First-principles data

the gas-phase ligand exchange RhCl3 + Al(C2H5)3 → Rh(C2H5)Cl2 + Al(C2H5)2Cl by r²SCAN-D4//ωB97X-D3(BJ) (remark: not checked against measurements; a ground state's spin is unsure) → transition-state enthalpy at 298 K (relative to the separated reactants, singlet path, step 2 of 2) -250.6 kJ/mol
addition reaction MoOF4 + BH3 → MoH(BH2O)F4 in the gas phase by PBE0-D3(BJ)//ωB97X-D3(BJ) (remark: not checked against measurements) → transition-state enthalpy at 298 K (relative to the separated reactants, singlet path, step 2 of 2) 18.7 kJ/mol
gas-phase reaction Ru(C2H5)Cp(CO)2 + SiCl(OSiH3)3 → RuCpCl(CO)2 + Si(OSiH3)3(CH2CH3), second reactant: a molecular model of a chloride; surface modeled: silica by r²SCAN-D4//ωB97X-D3(BJ) (remark: not checked against measurements) → transition-state enthalpy at 298 K (relative to the separated reactants, singlet path, step 2 of 2) 130.2 kJ/mol
gas-phase reaction HfCl4 + SiH3OSiOSiH3 → Hf(SiCl(OSiH3)2)Cl3, second reactant: a molecular model of a twofold Si, which is a silylene; surface modeled: silica by PW6B95-D3(BJ)//ωB97X-D3(BJ) (remark: not checked against measurements) → transition-state enthalpy at 298 K (relative to the separated reactants, singlet path, step 1 of 2) -50.5 kJ/mol
gas-phase addition Ta((CH3)3CN)(N(CH3)2)3 + BH3 → TaH(BH2NC(CH3)3)(N(CH3)2)3 by PW6B95-D3(BJ)//ωB97X-D3(BJ) (remark: not checked against measurements; part of the path wasn't followed, so the barrier may be higher) → transition-state enthalpy at 298 K (relative to the separated reactants, singlet path, step 2 of 2) -104.8 kJ/mol
gas-phase ligand exchange between IrF6 and BCl3 to form IrClF5 and BCl2F by PBE0-D3(BJ)//ωB97X-D3(BJ) (remark: not checked against measurements; strong spin-orbit coupling is left out) → transition-state enthalpy at 298 K (relative to the separated reactants, quartet path, step 1 of 2) 62.6 kJ/mol
the gas-phase reaction Al(CH3)3 + Si(OH)3(Si(OH)3) → Al(Si(OH)3)(CH3)2 + Si(OH)3(CH3), second reactant: a molecular model of an oxygen vacancy, which is an Si-Si bond; surface modeled: silica by ωB97M-V//ωB97X-D3(BJ) (remark: not checked against measurements; another of the model's groups binds in the highest saddle, which may lie too low) → transition-state enthalpy at 298 K (relative to the separated reactants, singlet path, step 1 of 2) 21.4 kJ/mol